Relaxed structures from a DFT study of an O vacancy near the interface of HfO2/SiO2 on Si(110)

They can include metastable forms and reference structures, such as a clean host or a free molecule. Learned potentials proposed many of the starting structures, and made any amorphous part.

A periodic cell (H4Hf34O129Si122, charge +1, net moment 1 μB), relaxed in r2SCAN:
289
Lattice="10.8885 0 0 0 11.549 0 -0.6497 0.8591 35.8661" pbc="T T T"
Si 2.388 5.848 0.163
Si 8.005 6.008 0.234
Si 2.53 9.874 0.244
Si 6.75 3.961 0.317
Si 1.18 7.91 0.314
Si 6.693 7.978 0.251
Si 7.897 10.033 0.332
Si 6.491 0.372 0.521
Si 2.568 2.131 0.467
Si 8.091 2.051 0.508
Si 1.092 3.939 0.53
Si 1.209 0.227 0.551
Si 3.917 5.958 2.073
Si 9.324 5.975 2.242
Si 5.293 7.905 2.177
Si 3.88 9.8 2.212
Si 5.348 4.066 2.254
Si 10.716 7.909 2.275
Si 9.318 9.844 2.263
Si 5.174 0.203 2.399
Si 10.744 0.169 2.441
Si 9.42 2.099 2.41
Si 3.924 2.178 2.369
Si 10.682 4.053 2.439
Si 2.584 5.98 4.109
Si 6.631 0.179 4.243
Si 7.972 2.115 4.249
Si 6.649 4.068 4.215
Si 8 5.989 4.188
Si 1.181 7.884 4.202
Si 6.607 7.885 4.155
Si 2.558 9.789 4.186
Si 7.983 9.8 4.207
Si 1.238 0.181 4.291
Si 2.536 2.153 4.264
Si 1.199 4.084 4.299
Si 5.277 4.056 6.129
Si 3.905 5.972 6.095
Si 9.351 5.979 6.124
Si 5.275 7.882 6.096
Si 10.733 7.885 6.144
Si 3.928 9.804 6.117
Si 9.353 9.803 6.139
Si 5.272 0.19 6.154
Si 10.716 0.186 6.152
Si 3.926 2.128 6.16
Si 9.361 2.123 6.161
Si 10.715 4.061 6.214
Si 7.987 5.97 8.037
Si 6.609 7.878 8.031
Si 1.22 11.733 8.027
Si 6.629 0.195 8.076
Si 2.565 2.123 8.083
Si 7.995 2.123 8.085
Si 1.202 4.042 8.139
Si 6.63 4.042 8.057
Si 2.572 5.954 8.073
Si 1.22 7.892 8.059
Si 2.576 9.811 8.053
Si 7.974 9.799 8.066
Si 9.411 5.977 9.908
Si 10.696 11.72 9.873
Si 3.884 2.131 10.041
Si 9.403 2.113 9.984
Si 5.305 4.018 10.009
Si 3.914 5.919 10.041
Si -0.141 7.896 9.973
Si 5.239 7.873 9.951
Si 3.905 9.816 10.016
Si 9.351 9.803 9.982
Si 5.254 11.748 9.989
Si -0.151 4.056 10.085
Si 6.847 4.018 11.818
Si 8.085 5.995 11.802
Si 6.679 7.861 11.791
Si 1.12 11.725 11.763
Si 8.091 2.046 11.928
Si 2.403 2.142 11.915
Si 1.259 7.836 11.87
Si 2.497 9.825 11.933
Si 7.989 9.817 11.92
Si 6.637 11.756 11.881
Si 2.581 5.922 12.028
Si 1.062 4.057 12.147
Si 5.403 4.053 13.582
Si 5.139 0.334 13.673
Si 3.872 2.288 13.69
Si -0.086 7.827 13.748
Si 5.368 7.996 13.7
Si 4.006 9.853 13.737
Si -0.142 11.681 13.708
Si 9.289 6.02 13.801
Si 9.442 9.675 13.789
Si 4.101 5.961 13.87
Si 9.261 1.926 13.997
Si 10.446 4.015 14.132
O 1.189 11.788 14.732
H 8.299 6.221 14.899
H 5.87 0.413 14.956
O 6.317 8.479 14.959
O 3.339 2.737 15.227
O 0.747 8.042 15.188
O 8.224 1.518 15.272
O 5.693 3.91 15.256
O 8.809 9.199 15.265
O 3.654 9.606 15.347
O 3.559 5.428 15.377
O 0.174 4.217 15.682
Si 4.178 3.987 15.923
Si 7.355 9.145 15.978
O 7.165 10.735 16.332
Si 1.225 11.624 16.324
Si 7.532 0.729 16.478
Si 0.725 8.765 16.617
O 0.256 10.343 16.652
Si 3.329 9.856 16.886
O 0.631 1.361 17.037
O 2.682 11.347 16.958
Si -0.216 4.54 17.204
O 6.312 1.447 17.323
O 7.179 8.332 17.34
O 2.206 8.743 17.282
O 9.312 5.419 17.36
O 4.146 3.871 17.523
O -0.297 8.076 17.633
O 8.545 0.937 17.878
O 0.991 5.32 17.96
O 4.472 9.784 18.027
O 10.362 3.236 18.119
Si 0.514 2.064 18.473
Si 7.161 1.673 18.708
Si 8.539 5.774 18.718
O 6.954 5.919 18.668
O 1.914 2.544 19.138
O 6.995 3.146 19.221
Hf 6.796 8.017 19.232
Si 10.398 8.028 19.218
O 8.921 7.311 19.276
Hf 3.622 3.846 19.397
O 7.928 9.717 19.547
Hf 9.258 11.167 19.464
O 0.032 1.002 19.628
Si 1.18 5.608 19.56
O 4.606 7.74 19.602
Si 4.238 9.353 19.596
O 2.757 5.578 19.842
O 7.251 0.649 19.949
O 0.603 7.081 19.912
O 8.889 4.901 20.046
O 10.457 9.458 19.979
O 2.935 9.991 20.253
O 5.602 9.747 20.416
O 0.496 4.498 20.486
O 4.975 4.826 20.558
Hf 6.935 4.528 20.712
O 3.666 2.408 20.824
O 6.684 6.743 21.01
Hf 1.835 1.337 21.113
O 9.1 11.308 21.411
Hf 4.495 6.675 21.486
Hf 7.008 10.732 21.466
O 0.763 11.17 21.95
O 6.448 2.995 22.001
Hf 10.076 4.82 21.952
O 3.06 7.981 22.011
O 9.611 7.299 22.114
Hf 10.052 9.384 22.203
O 3.211 11.943 22.209
Hf 2.5 9.969 22.271
O 7.891 9.139 22.358
Hf 4.726 1.992 22.526
O 8.003 5.024 22.524
O 5.785 11.76 22.556
O 1.139 2.181 22.712
O 9.539 2.977 22.694
O 3.386 5.612 22.824
Hf 7.735 7.102 22.803
O 0.932 8.767 23.024
O 0.581 5.501 23.064
O 5.629 7.418 23.125
Hf 10.192 0.933 23.171
Hf 1.797 6.967 23.515
Hf 7.644 2.946 23.694
O 8.294 1.05 23.805
O 3.618 3.08 23.823
O 9.746 10.516 23.782
O 3.764 9.888 23.888
O 5.935 4.74 24.461
O 5.965 1.9 24.577
Hf 3.984 4.958 24.64
O 6.386 10.023 24.578
Hf 4.888 11.566 24.554
O 8.32 6.76 24.75
Hf 4.999 8.467 24.724
Hf 1.901 2.368 24.791
O 0.191 1.178 24.943
O 3.364 7.113 24.862
O 3.108 0.808 25.284
O 2.033 4.35 25.378
O 0.687 6.836 25.387
Hf 8.296 10.522 25.392
O 7.911 3.503 25.622
O 9.772 9.245 25.946
Hf 7.151 5.431 26.033
O 5.866 7.07 26.079
Hf 9.797 7.36 26.118
O 8.872 12.048 26.426
Hf 6.341 2.331 26.629
O 5.334 11.847 26.594
O 3.855 5.482 26.742
O 4.566 9.275 26.661
O 1.55 2.056 26.893
Hf 1.705 5.726 26.905
Hf -0.121 12.083 27.032
O 4.331 2.599 27.134
O 7.409 9.799 27.051
O 8.577 6.154 27.327
Hf 3.238 0.804 27.41
O 6.178 4.276 27.362
O 1.713 10.857 27.384
O 0.108 4.663 27.604
Hf 4.469 7.384 27.553
O 2.462 7.614 27.667
O -0.096 7.397 27.964
Hf 5.808 10.237 27.966
Hf 1.097 9.07 28.284
O 6.776 1.777 28.448
Hf 4.378 4.194 28.428
O 10.327 10.447 28.438
O -0.46 1.739 28.486
O 2.429 4.551 28.527
Hf 0.996 3.044 28.731
Hf 9.737 5.685 28.999
O 5.432 8.531 28.994
O 4.306 11.462 28.983
O 4.905 6.063 29.082
O 2.609 1.822 29.253
O 7.936 11.347 29.486
O 8.205 4.675 29.759
Si 9.381 10.643 29.753
Si 7.265 1.233 29.878
O 0.145 4.354 30.145
O 1.662 9 30.11
O 8.969 9.193 30.238
O 4.642 3.304 30.314
Hf 4.075 1.147 30.587
O 8.32 2.217 30.577
O 9.742 6.817 30.618
Hf 5.344 7.202 30.702
O 10.26 11.461 30.826
O 6.011 0.952 30.851
Si 8.133 3.752 31.079
O 7.202 7.467 31.174
Si 8.744 7.931 31.205
O 3.944 8.394 31.346
Si 2.351 8.47 31.499
O 0.371 2.287 31.57
Si 0.012 3.876 31.708
Si 5.151 4.031 31.728
O 4.785 5.579 31.755
O 6.748 3.876 31.889
O 1.77 7.005 31.876
Si -0.298 0.872 32.069
O 9.353 4.072 32.122
O 3.254 11.738 32.087
O 1.07 4.626 32.668
O 9.066 8.429 32.71
O 1.977 9.463 32.705
O 4.386 3.058 32.804
O 9.235 1.127 32.906
O 0.798 11.735 33.016
Si 2.232 11.007 33.112
Si 1.26 6.176 33.161
O -0.208 6.625 33.636
Si 9.582 7.719 34.05
Si 4.331 3.034 34.439
O 2.25 6.397 34.448
Si 8.956 1.154 34.49
O 2.698 10.986 34.675
O 8.384 6.944 34.814
O 8.142 2.495 34.917
O 2.789 3.053 34.92
O 5.099 4.39 34.922
H 5.13 8.819 34.933
O 8.183 11.33 34.898
O 5.019 1.672 34.998
O -0.625 8.845 34.99
O -0.494 1.256 35.184
H -0.509 4.625 35.261

A periodic cell (H4Hf34O129Si122, charge +2), relaxed in r2SCAN:
289
Lattice="10.8885 0 0 0 11.549 0 -0.6497 0.8591 35.8661" pbc="T T T"
Si 2.399 5.824 0.19
Si 8.006 5.978 0.183
Si 6.687 7.944 0.233
Si 6.756 3.916 0.265
Si 1.18 7.873 0.331
Si 2.524 9.83 0.287
Si 7.911 9.986 0.316
Si 2.571 2.092 0.444
Si 6.509 0.318 0.515
Si 8.1 2.009 0.483
Si 1.101 3.906 0.514
Si 1.212 0.191 0.554
Si 3.926 5.935 2.074
Si 5.356 4.04 2.214
Si 9.311 5.947 2.204
Si 5.298 7.881 2.17
Si 3.89 9.775 2.223
Si 3.929 2.155 2.338
Si 10.698 7.882 2.266
Si 9.312 9.819 2.25
Si 5.18 0.182 2.386
Si 10.727 0.151 2.423
Si 9.407 2.081 2.398
Si 10.675 4.03 2.413
Si 2.576 5.965 4.097
Si 6.602 7.869 4.15
Si 6.624 0.168 4.235
Si 2.528 2.142 4.229
Si 7.961 2.103 4.24
Si 6.639 4.053 4.188
Si 7.99 5.972 4.157
Si 1.172 7.868 4.186
Si 2.546 9.776 4.178
Si 7.972 9.787 4.19
Si 1.228 0.171 4.266
Si 1.188 4.071 4.275
Si 5.253 0.188 6.137
Si 10.701 0.183 6.125
Si 3.91 2.127 6.127
Si 5.262 4.052 6.104
Si 3.891 5.967 6.081
Si 9.337 5.976 6.093
Si 5.257 7.878 6.089
Si 10.718 7.88 6.124
Si 3.911 9.801 6.107
Si 9.34 9.799 6.117
Si 9.348 2.12 6.153
Si 10.701 4.058 6.188
Si 2.542 2.131 8.042
Si 6.614 4.048 8.035
Si 7.962 5.981 7.999
Si 1.198 7.898 8.042
Si 6.586 7.887 8.029
Si 2.554 9.816 8.04
Si 7.949 9.806 8.035
Si 1.2 11.739 7.998
Si 6.607 0.202 8.057
Si 7.976 2.128 8.078
Si 1.179 4.049 8.113
Si 2.551 5.961 8.052
Si 10.667 11.731 9.835
Si 9.376 6.003 9.868
Si 9.318 9.822 9.947
Si 3.861 2.147 9.99
Si 9.37 2.124 9.992
Si 5.282 4.03 9.985
Si 10.689 4.081 10.041
Si 3.898 5.938 10.014
Si -0.17 7.921 9.951
Si 5.225 7.892 9.968
Si 3.886 9.829 9.999
Si 5.23 11.762 9.968
Si 1.109 11.742 11.706
Si 2.331 2.19 11.812
Si 6.807 4.027 11.808
Si 8.038 6.006 11.752
Si 6.661 7.89 11.827
Si 1.232 7.879 11.85
Si 2.511 9.851 11.936
Si 7.964 9.852 11.893
Si 6.583 11.781 11.88
Si 8.053 2.053 11.95
Si 2.543 5.963 11.975
Si 1.014 4.103 12.084
Si 5.327 4.096 13.55
Si 3.761 2.352 13.586
Si -0.151 11.715 13.646
Si 5.061 0.438 13.659
Si 9.242 6.024 13.736
Si -0.135 7.823 13.716
Si 9.441 9.72 13.738
Si 4.049 6.026 13.819
Si 5.39 8.022 13.783
Si 4.026 9.893 13.771
Si 9.231 1.939 14.033
Si 10.408 4.024 14.058
O 1.23 11.781 14.62
H 8.238 6.24 14.817
H 5.746 0.803 14.905
O 3.191 2.792 15.12
O 5.552 3.942 15.238
O 0.679 7.936 15.18
O 6.288 8.363 15.153
O 8.755 9.331 15.211
O 3.435 5.495 15.299
O 8.28 1.617 15.389
O 3.574 9.57 15.351
O 0.143 4.221 15.606
Si 4.009 4.04 15.83
Si 7.314 9.338 15.927
O 6.9 10.908 15.964
Si 1.211 11.598 16.206
Si 7.681 0.656 16.548
O 0.272 10.3 16.483
Si 0.659 8.722 16.572
O 0.631 1.372 16.868
Si 3.229 9.816 16.88
O 2.621 11.324 16.957
Si 10.557 4.535 17.099
O 9.169 5.396 17.16
O 2.123 8.696 17.291
O 3.923 3.932 17.435
O 7.379 8.909 17.487
O 6.622 1.404 17.559
O 10.474 8.117 17.607
O 8.844 11.679 17.564
O 0.808 5.389 17.874
O 10.339 3.201 18.018
O 4.359 9.786 18.038
Si 0.5 2.021 18.313
O 6.778 6.381 18.261
Si 8.241 5.759 18.416
Si 6.324 1.348 19.14
O 1.892 2.449 19.07
Si 10.348 7.958 19.188
Hf 6.926 8.193 19.211
Hf 3.707 3.774 19.346
O 8.909 7.121 19.291
O 0.058 0.886 19.449
O 8.169 4.483 19.399
Hf 9.216 11.194 19.398
Si 1.002 5.577 19.475
O 5.728 2.811 19.576
Si 4.45 10.249 19.593
O 5.309 11.654 19.6
O 0.676 7.138 19.838
O 2.51 5.261 19.873
O 10.258 9.384 19.971
O 7.667 9.936 20.04
O 7.639 0.969 20.064
O 5.167 8.858 20.218
O -0.054 4.67 20.294
O 4.905 5.147 20.458
O 3.122 10.622 20.474
Hf 6.77 4.477 20.736
Hf 1.734 1.208 20.901
O 3.438 2.416 20.914
O 6.798 6.716 20.994
O 9.366 11.369 21.493
Hf 4.669 6.917 21.578
O 0.854 11.105 21.94
Hf 7.356 11.056 21.867
O 0.491 2.326 21.954
O 3.131 8.126 21.997
Hf 10.387 4.277 22.143
O 6.274 3.069 22.151
O 9.821 7.491 22.246
Hf 10.206 9.486 22.247
O 8.28 4.893 22.29
Hf 4.55 1.984 22.459
Hf 2.61 10.11 22.459
O 8.004 9.237 22.566
O 5.55 11.729 22.605
O 2.909 0.712 22.732
Hf 7.98 7.084 22.707
O 3.584 5.728 22.84
O 0.797 5.407 22.941
Hf 10.147 0.974 23.182
O 5.828 7.473 23.177
O 1.092 8.87 23.186
O 8.043 0.977 23.255
O 9.551 2.952 23.517
Hf 1.879 6.992 23.459
Hf 7.539 2.972 23.772
O 3.697 3.088 23.88
O 9.84 10.61 23.898
O 3.92 9.939 24.025
O 6.022 4.698 24.452
O 5.978 1.825 24.685
Hf 4.057 4.996 24.675
O 8.407 6.612 24.691
O 6.527 10.023 24.701
O 0.478 1.191 24.842
O 3.455 7.161 24.838
Hf 5.092 8.421 24.79
Hf 5.133 11.504 24.766
Hf 2.164 2.236 25.043
O 0.829 6.662 25.316
O 3.375 0.707 25.522
O 2.179 4.268 25.475
Hf 8.468 10.27 25.511
O 7.87 3.411 25.727
O 9.971 9.028 25.95
Hf 9.933 7.139 26.035
Hf 7.201 5.393 26.063
O 5.928 7.025 26.12
O 9.054 11.958 26.232
O 4.753 9.288 26.738
Hf 6.39 2.315 26.768
O 3.904 5.506 26.788
O 5.633 11.799 26.767
O 1.684 1.951 27.019
Hf 1.76 5.658 26.992
Hf 0.019 12.037 27.016
O 7.61 9.637 27.192
O 4.387 2.518 27.277
O 8.676 6.054 27.297
O 6.179 4.304 27.394
O 1.793 10.794 27.464
Hf 3.361 0.688 27.638
O 0.179 4.524 27.648
Hf 4.545 7.394 27.631
O 2.551 7.619 27.681
O 0.072 7.189 27.883
Hf 6.036 10.185 28.131
Hf 1.111 8.981 28.281
O -0.405 1.677 28.447
O 10.335 10.402 28.387
Hf 4.438 4.186 28.501
O 6.863 1.929 28.597
O 2.48 4.449 28.572
Hf 1.045 2.956 28.876
Hf 9.796 5.599 29.012
O 5.547 8.488 29.077
O 4.481 11.415 29.136
O 4.907 6.059 29.164
O 2.665 1.702 29.397
O 7.928 11.357 29.415
Si 9.381 10.617 29.703
O 8.264 4.627 29.806
Si 7.336 1.25 29.967
O 1.635 8.915 30.107
O 0.209 4.352 30.192
O 8.883 9.196 30.194
O 4.717 3.29 30.346
O 9.789 6.86 30.512
O 8.44 2.186 30.649
Hf 4.179 1.136 30.761
Hf 5.375 7.152 30.805
O 10.251 11.439 30.772
O 6.125 0.945 30.974
Si 8.201 3.722 31.143
O 7.254 7.393 31.211
Si 8.775 7.921 31.179
O 3.942 8.361 31.323
O 0.393 2.254 31.494
Si 2.349 8.407 31.505
Si 0.07 3.847 31.756
Si 5.209 3.982 31.785
O 4.831 5.525 31.84
O 6.807 3.829 31.934
O 1.802 6.931 31.873
Si -0.278 0.83 32.035
O 9.418 4.065 32.173
O 3.347 11.643 32.163
O 1.142 4.566 32.708
O 9.161 8.423 32.657
O 1.975 9.406 32.698
O 4.418 2.93 32.771
O 9.275 1.079 32.89
O 0.854 11.702 32.928
Si 2.255 10.937 33.141
Si 1.292 6.135 33.189
O -0.2 6.571 33.591
Si 9.614 7.692 34.022
Si 4.337 2.944 34.434
Si 8.987 1.095 34.484
O 2.271 6.395 34.46
O 8.376 6.948 34.744
O 2.677 10.924 34.698
O 8.184 2.442 34.903
O 2.79 2.984 34.88
O 5.116 4.312 34.854
H 5.123 8.802 34.913
O 8.196 11.279 34.869
O 5.026 1.586 34.978
O -0.579 8.805 34.957
O -0.445 1.171 35.136
H -0.488 4.614 35.231

A periodic cell (H4Hf34O129Si122), relaxed in r2SCAN:
289
Lattice="10.8885 0 0 0 11.549 0 -0.6497 0.8591 35.8661" pbc="T T T"
Si 2.394 5.842 0.157
Si 8.009 6 0.22
Si 6.695 7.97 0.241
Si 2.53 9.866 0.241
Si 6.75 3.954 0.308
Si 1.183 7.903 0.309
Si 7.9 10.024 0.332
Si 1.212 0.221 0.55
Si 6.493 0.362 0.517
Si 8.088 2.044 0.51
Si 2.574 2.122 0.456
Si 1.098 3.93 0.518
Si 3.92 5.952 2.063
Si 5.352 4.062 2.244
Si 9.326 5.968 2.227
Si 5.296 7.899 2.166
Si 3.881 9.793 2.206
Si 10.719 7.902 2.267
Si 9.321 9.836 2.258
Si 5.175 0.196 2.391
Si 10.745 0.162 2.434
Si 9.422 2.093 2.406
Si 3.929 2.173 2.354
Si 10.685 4.046 2.424
Si 2.586 5.974 4.096
Si 6.611 7.879 4.143
Si 6.635 0.173 4.232
Si 2.538 2.148 4.245
Si 7.976 2.109 4.246
Si 6.654 4.062 4.203
Si 8.005 5.984 4.176
Si 1.184 7.878 4.193
Si 2.561 9.783 4.179
Si 7.987 9.793 4.199
Si 1.241 0.175 4.28
Si 1.2 4.078 4.284
Si 5.275 0.184 6.14
Si 10.72 0.179 6.141
Si 3.93 2.123 6.135
Si 5.282 4.051 6.114
Si 3.909 5.965 6.077
Si 9.356 5.974 6.111
Si 5.277 7.876 6.081
Si 10.738 7.879 6.136
Si 3.93 9.798 6.11
Si 9.356 9.797 6.129
Si 9.365 2.116 6.16
Si 10.72 4.055 6.199
Si 6.638 4.037 8.042
Si 7.99 5.969 8.02
Si 6.61 7.874 8.014
Si 1.226 11.726 8.011
Si 2.573 2.116 8.054
Si 8 2.114 8.086
Si 1.208 4.034 8.121
Si 2.577 5.95 8.051
Si 1.224 7.888 8.051
Si 2.582 9.805 8.051
Si 7.975 9.794 8.051
Si 6.63 11.737 8.06
Si 9.417 5.978 9.886
Si 5.253 7.87 9.941
Si 10.7 11.709 9.853
Si 3.895 2.122 10.002
Si 9.403 2.102 9.992
Si 5.312 4.013 9.989
Si 3.92 5.917 10.012
Si -0.139 7.902 9.963
Si 3.913 9.807 10.016
Si 9.349 9.801 9.965
Si 5.266 11.735 9.978
Si -0.16 4.052 10.054
Si 1.137 11.705 11.732
Si 2.372 2.146 11.827
Si 6.856 4.004 11.795
Si 8.093 5.98 11.779
Si 6.713 7.862 11.768
Si 8.098 2.031 11.95
Si 1.248 7.848 11.87
Si 8.033 9.814 11.933
Si 6.648 11.746 11.872
Si 2.554 5.925 11.968
Si 2.533 9.817 11.96
Si 1.038 4.053 12.108
Si 5.365 4.069 13.514
Si 5.137 0.399 13.646
Si 3.825 2.31 13.584
Si 5.411 7.981 13.678
Si -0.103 11.698 13.685
Si 4.077 5.989 13.781
Si 9.288 5.989 13.783
Si -0.068 7.778 13.782
Si 9.503 9.681 13.826
Si 4.095 9.871 13.757
Si 9.242 1.873 14.051
Si 10.429 3.97 14.109
O 1.251 11.874 14.664
H 5.847 0.664 14.901
H 8.289 6.195 14.87
O 6.384 8.322 14.96
O 3.253 2.771 15.095
O 5.608 3.93 15.185
O 0.817 7.838 15.201
O 8.284 1.434 15.337
O 3.488 5.464 15.262
O 8.79 9.31 15.277
O 3.823 9.561 15.369
O 0.192 4.178 15.634
Si 4.075 4.015 15.822
Si 7.314 9.204 15.941
O 6.895 10.764 16.137
Si 1.307 11.564 16.24
O 0.438 10.206 16.408
Si 7.693 0.572 16.603
Si 0.87 8.655 16.589
Si 3.435 9.847 16.894
O 2.77 11.324 16.871
O 0.665 1.217 17.044
Si -0.197 4.471 17.164
O 9.29 5.298 17.317
O 2.353 8.679 17.253
O 4.009 3.903 17.401
O 7.239 8.444 17.355
O 6.682 1.468 17.483
O 8.905 11.629 17.574
O -0.156 8.07 17.667
O 0.952 5.323 17.904
O 10.457 3.152 18.067
O 4.528 9.855 18.091
Si 0.598 1.973 18.449
Si 8.579 5.706 18.689
O 6.99 5.908 18.671
Si 6.091 1.547 19.043
O 2.026 2.385 19.111
O 9.013 7.231 19.236
Hf 6.876 7.99 19.207
Si 10.498 7.978 19.247
O 6.209 3.228 19.347
Hf 3.969 3.71 19.353
Si 1.285 5.505 19.494
Hf 9.193 11.216 19.451
O 0.009 1.021 19.664
O 2.861 5.407 19.656
O 4.77 7.936 19.737
Si 4.255 9.53 19.677
O 7.801 9.68 19.811
O 7.373 0.749 19.937
O 0.694 6.989 19.925
O 8.857 4.759 19.99
O 10.411 9.422 19.992
O 2.808 9.955 20.223
O 0.544 4.416 20.437
Hf 6.891 4.584 20.724
O 4.967 4.992 20.703
O 5.35 10.145 20.686
O 6.765 6.791 21.035
Hf 1.772 1.478 21.116
O 3.375 2.814 21.104
Hf 4.551 6.786 21.546
Hf 6.996 10.845 21.53
O 9.111 11.343 21.522
Hf 10.093 4.693 21.883
O 0.781 11.244 22.006
O 6.397 3.051 22.06
O 9.603 7.449 22.075
O 3.083 8.047 22.073
O 3.233 12.061 22.119
Hf 10.025 9.464 22.199
Hf 2.51 10.046 22.243
Hf 4.653 2.096 22.414
O 8.069 5.043 22.524
O 7.847 9.25 22.539
O 9.49 2.912 22.668
O 5.746 11.91 22.701
O 1.081 2.228 22.804
Hf 7.793 7.174 22.798
O 3.356 5.674 22.85
O 0.498 5.562 22.995
O 0.941 8.826 22.998
Hf 10.179 0.917 23.199
O 5.665 7.459 23.17
Hf 1.751 7.005 23.473
Hf 7.637 2.949 23.711
O 8.269 1.051 23.897
O 3.65 3.061 23.857
O 3.814 10.005 23.883
O 9.805 10.53 23.88
O 5.914 4.786 24.463
O 5.916 1.949 24.647
Hf 3.956 4.982 24.627
Hf 5.032 11.58 24.646
Hf 4.918 8.485 24.718
O 6.363 10.061 24.694
Hf 1.908 2.354 24.813
O 8.332 6.798 24.765
O 3.328 7.171 24.876
O 0.201 1.178 25.003
O 3.193 0.815 25.293
O 2.027 4.343 25.379
O 0.683 6.822 25.372
Hf 8.346 10.505 25.419
O 7.901 3.532 25.625
Hf 7.133 5.484 26.004
O 9.844 9.252 26.031
O 5.849 7.106 26.083
Hf 9.807 7.361 26.122
O 8.885 12.013 26.482
Hf 6.368 2.385 26.671
O 3.839 5.505 26.739
O 4.573 9.311 26.691
O 5.428 11.867 26.661
O 1.593 2.042 26.918
Hf 1.692 5.739 26.908
Hf -0.094 12.068 27.043
O 7.448 9.734 27.078
O 4.353 2.595 27.186
O 8.577 6.157 27.33
Hf 3.268 0.798 27.428
O 6.168 4.332 27.357
O 1.729 10.853 27.403
O 0.108 4.636 27.601
Hf 4.469 7.406 27.561
O 2.467 7.63 27.667
O -0.051 7.339 27.959
Hf 5.868 10.225 27.996
Hf 1.091 9.064 28.278
Hf 4.375 4.216 28.431
O -0.44 1.731 28.495
O 6.81 1.879 28.5
O 2.427 4.561 28.534
O 10.333 10.429 28.47
Hf 1.01 3.037 28.737
Hf 9.738 5.668 28.984
O 5.452 8.531 29.018
O 4.335 11.465 29.005
O 4.886 6.083 29.096
O 2.616 1.811 29.278
O 7.923 11.372 29.457
O 8.211 4.665 29.77
Si 9.357 10.642 29.754
Si 7.278 1.261 29.9
O 1.658 8.993 30.106
O 0.15 4.348 30.15
O 8.884 9.211 30.244
O 4.649 3.315 30.313
Hf 4.088 1.15 30.598
O 8.349 2.214 30.622
O 9.738 6.84 30.58
Hf 5.34 7.201 30.717
O 10.228 11.451 30.84
O 6.028 0.968 30.874
Si 8.145 3.756 31.098
O 7.199 7.434 31.206
Si 8.732 7.927 31.197
O 3.941 8.399 31.356
Si 2.347 8.468 31.495
O 0.366 2.281 31.58
Si 0.019 3.873 31.712
Si 5.156 4.03 31.728
O 4.781 5.576 31.77
O 6.754 3.881 31.899
O 1.772 6.999 31.871
Si -0.308 0.867 32.072
O 9.364 4.088 32.138
O 3.256 11.731 32.09
O 1.086 4.618 32.668
O 9.085 8.423 32.697
O 1.967 9.458 32.703
O 4.393 3.043 32.795
O 9.231 1.123 32.915
O 0.794 11.726 33.011
Si 2.229 11.001 33.109
Si 1.269 6.169 33.157
O -0.2 6.614 33.632
Si 9.589 7.711 34.039
Si 4.335 3.02 34.431
O 2.26 6.395 34.441
Si 8.957 1.15 34.497
O 2.696 10.979 34.671
O 8.385 6.939 34.796
O 8.142 2.489 34.92
O 2.792 3.037 34.906
O 5.102 4.377 34.911
H 5.137 8.816 34.918
O 8.187 11.323 34.9
O 5.025 1.659 34.989
O -0.62 8.836 34.982
O -0.49 1.252 35.182
H -0.499 4.618 35.245
